With r²SCAN, we obtain for Mg₂Mn₄Fe₅Ge₉ in Cmm2, no. 35 a net magnetic moment of 0.30 μB per atom.